Simulation summary

formula & symmetry & system & method & result \\
\hline
SnYCsCl$_6$ & P312, No. 149 & (11$\bar{2}$0) slab, 10.8 Å thick film & DFT (PBEsol) & average nearest-neighbor distance 2.660 Å; slab thickness between the outermost nuclei 10.30 Å; shortest interatomic distance 2.483 Å \\
AlCu$_2$BS$_4$ & I$\bar{4}$, No. 82 & (1 0 0) slab, 5.1 Å thick film & HSE06 hybrid DFT & average nearest-neighbor distance 2.056 Å; slab thickness between the outermost nuclei 4.125 Å; shortest interatomic distance 1.888 Å \\
La2S3 & C2/m & (010) surface, 12.6 Å film & HSE06 hybrid DFT & average nearest-neighbor distance 2.786 Å; slab thickness between the outermost nuclei 10.30 Å; shortest interatomic distance 2.724 Å \\
CuAu$_5$ & - & slab cut parallel to the (100) plane, ca. 10 Å thick, outermost gold exchanged for lithium & DFT (PBEsol) & average nearest-neighbor distance 2.587 Å; thickness excluding van der Waals radii 7.611 Å; nearest-neighbour separation between a substitutional atom and the host film 2.482 Å \\
Sn$_2$Ti$_6$O & P$\bar{3}$m1, No. 164 & (0001) slab, 9.4 Å thick film & r2SCAN meta-GGA & average nearest-neighbor distance 2.268 Å; slab thickness between the outermost nuclei 7.709 Å; shortest interatomic distance 2.075 Å \\
ZnBa & Pm$\bar{3}$m, No. 221 & (1 1 0) slab, 16.9 Å thick film & r2SCAN meta-GGA & average nearest-neighbor distance 3.399 Å; slab thickness between the outermost nuclei 14.52 Å; shortest interatomic distance 3.338 Å \\
ScRhAs & Pnma & (001) surface, 3.7 Å film & r2SCAN meta-GGA & average nearest-neighbor distance 2.509 Å; slab thickness between the outermost nuclei 2.268 Å; shortest interatomic distance 2.405 Å \\
Ru$_2$VMg & P4/mmm, No. 123 & (1 1 0) slab, 8.4 Å thick film & r2SCAN meta-GGA & average nearest-neighbor distance 2.506 Å; slab thickness between the outermost nuclei 6.800 Å; shortest interatomic distance 2.427 Å \\
PbCuAsO$_4$ & P$\bar{1}$, No. 2 & (0 0 1) slab, 15.0 Å thick film & r2SCAN meta-GGA & average nearest-neighbor distance 1.819 Å; slab thickness between the outermost nuclei 13.89 Å; shortest interatomic distance 1.666 Å \\
Al$_2$AuTi$_3$ & P4/mmm, No. 123 & (1 1 0) slab, 6.0 Å thick film & r2SCAN meta-GGA & average nearest-neighbor distance 2.796 Å; slab thickness between the outermost nuclei 4.071 Å; shortest interatomic distance 2.782 Å \\
Ti2AgAl3 & Cmmm & (010) surface, 6.2 Å film & r2SCAN meta-GGA & average nearest-neighbor distance 2.784 Å; slab thickness between the outermost nuclei 4.160 Å; shortest interatomic distance 2.784 Å \\
MgZn2O3 & Cc & (010) surface, 4.8 Å film & HSE06 hybrid DFT & average nearest-neighbor distance 1.891 Å; slab thickness between the outermost nuclei 3.193 Å; shortest interatomic distance 1.849 Å \\
Pd$_2$V & Immm, No. 71 & (1 0 0) slab, 4.0 Å thick film & DFT (PBEsol) & average nearest-neighbor distance 2.526 Å; slab thickness between the outermost nuclei 2.680 Å; shortest interatomic distance 2.122 Å \\
ZnKP & P6$_3$/mmc, No. 194 & (11$\bar{2}$0) slab, 8.1 Å thick film & HSE06 hybrid DFT & average nearest-neighbor distance 2.567 Å; slab thickness between the outermost nuclei 6.915 Å; shortest interatomic distance 2.199 Å \\
BaAg2SiSe2Te2 & Fmm2 & (110) surface, 14.5 Å film & HSE06 hybrid DFT & average nearest-neighbor distance 2.587 Å; slab thickness between the outermost nuclei 14.53 Å; shortest interatomic distance 2.265 Å \\
GaTi$_4$C$_2$Se & P$\bar{6}$m2, No. 187 & (11$\bar{2}$0) slab, 4.7 Å thick film & r2SCAN meta-GGA & average nearest-neighbor distance 2.192 Å; slab thickness between the outermost nuclei 4.394 Å; shortest interatomic distance 2.022 Å \\